CoPdAgIn (space group Pmmm), +1.5% shear strain between [001] and [010]
functional: r2SCAN
min. optical phonon freq. at Γ (imag. as negative): 93.02 1/cm

CsCuS (space group P6_3/mmc, #194)
functional: r2SCAN
min. optical phonon freq. at Γ (imag. as negative): 47.31 1/cm
directionally averaged lattice thermal conductivity κ_L at room temperature: 2.389 W/m-K
lattice thermal conductivity κ_⊥ (normal to c) at room temperature: 2.665 W/m-K
lattice contribution to the c-axis thermal conductivity at room temperature: 1.837 W/m-K
average lattice thermal conductivity of the isotopically pure crystal at room temperature: 2.401 W/m-K

Ge7C (space group Amm2)
functional: PET-OMat-S (machine-learned potential)
min. optical phonon freq. at Γ (imag. as negative): 41.65 1/cm

strontium trisulfide (space group Aea2, #41)
functional: PBEsol
min. optical phonon freq. at Γ (imag. as negative): 37.66 1/cm

Hg6SeTe5 (space group P-4m2)
functional: r2SCAN
min. optical phonon freq. at Γ (imag. as negative): 13.29 1/cm

CuIrNi (space group I4mm, #107), at 10 GPa
functional: PET-OMat-S (machine-learned potential)
min. optical phonon freq. at Γ (imag. as negative): 149.0 1/cm

Sn3GeS2Se6 (space group P3m1)
functional: optB88-vdW
min. optical phonon freq. at Γ (imag. as negative): 14.36 1/cm

KCa2InI6 (space group R3)
functional: PET-MAD-S 1.6 (machine-learned potential)
min. optical phonon freq. at Γ (imag. as negative): 29.84 1/cm

AgCo3Ru2 (space group P4/mmm, #123)
functional: HSE06
remark: doubtful: it relaxed to a cell whose proportions differ from the given one's by over 8%
min. optical phonon freq. at Γ (imag. as negative): 75.18 1/cm

AgCo3NbTa (space group R3m, #160), on the lattice of TaNbCo3Cu
functional: PBEsol
min. optical phonon freq. at Γ (imag. as negative): -106.2 1/cm

Pb3MgSe2Te2 (space group R3m), +2% biaxial strain in the (10-10) plane
functional: GFN1-xTB (tight binding)
min. optical phonon freq. at Γ (imag. as negative): 41.80 1/cm

Cl4HgTi2 (space group C2/m, #12), at 2 GPa
functional: LDA
min. optical phonon freq. at Γ (imag. as negative): 23.57 1/cm

MoPt2 (space group Immm), -0.5% uniaxial strain along [100]
functional: HSE06
min. optical phonon freq. at Γ (imag. as negative): 112.6 1/cm

MgGeN2 (space group P63/mmc), on the lattice of FeGeN2
functional: PET-OMat-S (machine-learned potential)
min. optical phonon freq. at Γ (imag. as negative): -66.03 1/cm

Ca6S6Se2Zr (space group Fm-3m, #225)
functional: HSE06
min. optical phonon freq. at Γ (imag. as negative): 97.00 1/cm

AgBiSTe (space group R3m, #160)
functional: HSE06
min. optical phonon freq. at Γ (imag. as negative): 48.67 1/cm

AlLa2Si2 (space group Immm, #71)
functional: HSE06
min. optical phonon freq. at Γ (imag. as negative): 115.7 1/cm

AgCl4Cu3 (space group I-42m, #121)
functional: r2SCAN
min. optical phonon freq. at Γ (imag. as negative): 14.71 1/cm

Cu2Al3 (space group I4/mmm)
functional: HSE06
min. optical phonon freq. at Γ (imag. as negative): 67.13 1/cm

InMgSc2 (space group P4/mmm, #123)
functional: PBEsol
min. optical phonon freq. at Γ (imag. as negative): 136.6 1/cm
300 K lattice-scattering resistivity in the basal plane: 24.58 μΩ·cm
phonon resistivity ρ_ph parallel to c at room temperature: 33.26 μΩ·cm
electron-phonon coupling constant λ: 0.180
conduction-electron mean free path at room temperature: 6.934 nm

Ag2CdGeSe3Te (space group Cm, #8), -0.8% biaxial strain in the (010) plane
functional: vdW-DF2
min. optical phonon freq. at Γ (imag. as negative): 20.95 1/cm

ordered Cd0.8Zn0.2Te (space group R3m, #160)
functional: PET-MAD-S 1.6+D3(BJ) (machine-learned potential)
min. optical phonon freq. at Γ (imag. as negative): 19.51 1/cm
directionally averaged lattice thermal conductivity κ_L at room temperature: 3.511 W/m-K
lattice thermal conductivity κ_⊥ (normal to c) at room temperature: 3.685 W/m-K
average lattice thermal conductivity of the isotopically pure crystal at room temperature: 3.560 W/m-K

ordered Cd0.8Mg0.2S0.8Se0.2 (space group R3m, #160), +0.8% biaxial strain in the (11-20) plane
functional: r2SCAN
min. optical phonon freq. at Γ (imag. as negative): 28.50 1/cm

CGaOY (space group R-3m, #166), on the lattice of ScGaCO
functional: HSE06
min. optical phonon freq. at Γ (imag. as negative): 86.25 1/cm

Be3HgTe4 (space group P-43m), +3% biaxial strain in the (110) plane, other dimensions held
functional: LDA
min. optical phonon freq. at Γ (imag. as negative): 53.62 1/cm

In3LiSb2Te2 (space group P-4m2, #115)
functional: SevenNet-0 (machine-learned potential)
min. optical phonon freq. at Γ (imag. as negative): 31.81 1/cm

F5K2Sc (space group P4/mmm, #123)
functional: PBEsol
min. optical phonon freq. at Γ (imag. as negative): -62.05 1/cm
mean clamped-ion dielectric constant: 1.969
long-wavelength refractive index n_∞ averaged over polarisation directions: 1.403
linear birefringence (e-ray index minus o-ray index): 0.019

ordered ZnTe0.5Se0.5 (space group Cm, #8), +2.4% biaxial strain in the (001) plane, other dimensions held
functional: r2SCAN
min. optical phonon freq. at Γ (imag. as negative): 41.72 1/cm

BrF2Na (space group P6_3/mmc, #194), -0.5% uniaxial strain along [0001]
functional: PBEsol
min. optical phonon freq. at Γ (imag. as negative): -33.84 1/cm
mean clamped-ion dielectric constant: 2.440
long-wavelength refractive index n_∞ averaged over polarisation directions: 1.562

Cl2Se2Zr (space group P-1, #2)
functional: rVV10
min. optical phonon freq. at Γ (imag. as negative): 62.75 1/cm

AlB5N6 (space group P3m1, #156), +1.5% biaxial strain in the (0001) plane
functional: r2SCAN
min. optical phonon freq. at Γ (imag. as negative): 164.6 1/cm
directionally averaged lattice thermal conductivity κ_L at room temperature: 158.8 W/m-K
lattice thermal conductivity κ_⊥ (normal to c) at room temperature: 201.3 W/m-K
average lattice thermal conductivity of the isotopically pure crystal at room temperature: 192.2 W/m-K

GaSc3N3As (space group P3m1)
functional: HSE06
min. optical phonon freq. at Γ (imag. as negative): 40.16 1/cm